First-principles data

Formula  Symmetry  Case  Functional  Remark  Result
gaseous ScCp2Br  -  name: bromobis(cyclopentadienyl)scandium  ωB97M-V//ωB97X-D3(BJ)  not checked against measurements  first vertical ionization energy 8.30 eV; first adiabatic ionization energy 8.09 eV; EA_vert 0.54 eV; electron affinity E(optimized neutral) − E(optimized anion) 0.81 eV; VDE of the anion 0.83 eV
aqueous reaction H3PO4 + Al(OH)2(NHAlF(OH)(H2O))(H2O) → P(O)(OH)2(OAlF(OH)(H2O)) + Al(OH)2(NH2)(H2O)  -  solutes in molecular (undissociated) form, 1 M in pure water, implicit solvation only  ωB97M-V/SMD//B3LYP-D4  checked against only a few measurements  Gibbs free energy change for the reaction at 25 °C -69.2 kJ/mol; reaction electronic energy -68.9 kJ/mol
[Ge(C9H6NO)(OH)3](aq)  -  trigonal bipyramidal, singlet, ligand bound by 1 phenolic O and 1 ring N; ligand, in any protonation state: 8-hydroxyquinolinate  B3LYP-D4/C-PCM with no outer waters  -  Ge–phenolic O bond length 1.864 Å; bond distance between the germanium centre and the N donor in the ligand ring 2.079 Å; minimum germanium–oxygen bond length to an OH ligand 1.805 Å; d_max(Ge–OH) 1.839 Å
amorphous HfO2 surface with OH at an areal density of 6.7 nm⁻²  -  Br atom (bonded to Si, and to Hf of the surface) of intact adsorbed SiBr4, surface coverage 0.84 nm⁻²  r2SCAN ΔSCF on r2SCAN+rVV10 geometries  its lab check passed, but had no case like this; one small patch, and a learned potential made the glass; at best metastable, as a reacted form is lower  Br 3d5/2 BE (vs. E_vac of the adsorbate-free surface, one-point calibration to experiment) 73.19 eV
a Si dangling bond (backed by three N) with P in place of the Si near the interface of Si3N4 on the polar faces of Al0.25Ga0.75N  -  5.1 Å into the amorphous Si3N4 from interface 2, the N face, (000-1), of Al0.25Ga0.75N against Si3N4  HSE06  one site in one model; the defect moves or rebonds away from this site  net spin magnetic moment in charge state +2 0.00 μ_B; shortest bond length of the P atom, to N, charge state +2 1.518 Å; IAO partial charge on P (charge state +2) 1.68 e
Mn on the Si site at the tetragonal MoSi2(110)‖β-Si3N4(0001) coincidence interface  -  solute at the most open of the Si sites, 0.53 nm² of interface per solute, matching 3:1 surface unit cells, rotated 29.9°, Si3N4 at 3.1% and 2.8% strain  r2SCAN  not checked against measurements; an idealized interface, with no sites tried inside the Si3N4  bulk-to-segregation-site energy difference for the solute, substitutional in bulk MoSi2 as reference (negative = exothermic segregation) -0.09 eV
β-Si3N4(0001) surface with 6.0 NH2 groups and 6.0 NH groups per nm²  -  etch step (*N)SiF3 + CHF3(g) → *N(CHF2) + SiF4(g) (CHF3 breaking the last Si-N back bond; once the site has reacted with 2 HF), 1.50 nm² surface cell  r2SCAN+rVV10  -  calculated band gap of the thin slab before the reaction step, including surface states 3.97 eV; calculated thin-slab band gap including surface states after the reaction step and removal of any gaseous product 3.97 eV
GaN (space group P63mc) with 1.39% Ca occupancy of the Ga sites (6.1×10²⁰ Ca atoms per cm³)  -  periodic charge-neutral doping, pristine r2SCAN lattice constants, SOC not included  LAK on r2SCAN geometries  not checked against measurements; its carriers are neither clearly free nor bound  net magnetic moment per dopant 0.77 μ_B; local spin moment m_Ca 0.02 μ_B; spin magnetic moment on the atoms coordinating Ca 0.28 μ_B
fluorinated monoclinic ZrO2(-111), with 18.0 F per nm²  -  top Zr atom (originally bonded to 6 F; already out on the surface, 6.4 Å from its lattice site) carrying 1 CF3COO (the surface has 1 F fewer), in a rebuilt form of the surface, 1.33 nm² cell  r2SCAN+rVV10  a state may be metastable; the surface has many rebuilt forms, and lower ones may exist; the surface is metastable, as it has a lower form  Bader charge q of the zirconium atom 2.84 e; total net charge on the ligands (Bader) -0.71 e; outward movement of the Zr atom -0.36 Å; shortest bond length between the Zr atom and the surface 2.10 Å; number of remaining Zr–surface bonds 3
NbP  I41md  free-standing 0.67 nm thick (100) film, 4 atomic layers, with 2.6 O atoms/nm² adsorbed in an ordered layer on the top face  PBEsol on rescaled r2SCAN geometries  functionals differ widely on its moments  largest local magnetic moment on any atom 0.00 μ_B
amorphous In-Ga mixed oxide with a molar In-to-Ga ratio of 2:1  -  O atom (bonded to 3 In and 1 Ga; 3.24 Å from the defect) at an O vacancy holding one H (charge +1; as H on metal; the missing O was bonded to 3 In and 1 Ga; nearest metals In at 2.2 Å, In at 2.2 Å, In at 2.2 Å, Ga at 2.3 Å and Ga at 4.0 Å)  r2SCAN  not checked against measurements; a learned potential made the glass; without the cell's charged background, about 0.2 eV higher per unit of positive charge; with the core hole its sign may differ  initial-state oxygen 1s core-electron binding energy minus its mean value in the film without defects 0.11 eV; initial-state O 1s core-level binding energy shift relative to the same atom in the defect-free structure 0.12 eV
amorphous Ga-Zn mixed oxide with a molar Ga-to-Zn ratio of 1:5  -  12 O atoms (those within 4 Å of the defect) at an O vacancy (charge +2; the missing O was bonded to 4 Zn; nearest metals Zn at 1.6 Å, Zn at 1.9 Å, Zn at 2.2 Å, Zn at 2.5 Å and Zn at 3.1 Å)  r2SCAN  not checked against measurements; a learned potential made the glass; includes a lasting rearrangement of the glass; without the cell's charged background, about 0.2 eV higher per unit of positive charge  site-averaged initial-state O 1s CLBE shift relative to the same sites without the defect -0.09 eV
rhodium  Fm-3m  vacancy-mediated Os diffusion, Rh-site substitutional–vacancy pair, vacancy also on the Rh site  optB86b-vdW on r2SCAN geometries  the same calculation in r2SCAN missed its lab check on differences between solutes  intrinsic diffusion activation energy (equilibrium vacancies) 4.59 eV; activation energy of diffusion at a fixed vacancy concentration 2.55 eV
amorphous In-Ga-Zn oxide (In:Ga:Zn = 2:1:2)  -  O atom (bonded to 1 In, 1 Ga and 1 Zn; to 2 In, 1 Ga and 1 Zn without the defect; 3.13 Å from the defect) at interstitial H (charge -1; as a hydroxyl; nearest metals Zn at 2.6 Å, Zn at 2.7 Å, In at 2.7 Å, Ga at 3.0 Å and Zn at 3.2 Å)  LAK on r2SCAN geometries  such values missed their lab check; a learned potential made the glass; it may ionize in a larger cell; metals trap two of the electrons, and in HSE06 such forms are almost never as stable as charge +1; includes a lasting rearrangement of the glass  ¹⁷O C_Q 3.11 MHz
bixbyite In2O3  Ia-3  Hf on In's site next to interstitial F, charge 0, on the In site with 6 O at 2.13 to 2.23 Å, atom: O with 1 Hf at 2.06 Å, 3 In at 2.08 to 2.62 Å and 1 F at 2.38 Å, 2.1 Å from the defect  r2SCAN  -  ground-state Bader charge of O -1.29 e; Δq_Bader(O) relative to the pristine bulk 0.00 e
(101) face of alpha-cristobalite SiO2 carrying 4.9 hydroxyls per square nanometre as single silanols  -  Si atom (in C6H18ClInSbSi2; bonded to 3 C and Sb; one of 2 alike) of the adsorbed product of the step O-InCl2* + Sb(SiMe3)3 → O-InCl(Sb(SiMe3)2)* + SiMe3Cl (earlier: InCl3 monomer binds at O-H and loses Cl as HCl), surface coverage 0.61 nm⁻²  r2SCAN+rVV10  the product may have lower forms  distance from Si to its nearest bonded C neighbour 1.86 Å; longest Si–C bond length 1.87 Å; d(Si–Sb) 2.62 Å; height z (z = 0 at the top heavy atom of the adsorbate-free surface) 2.7 Å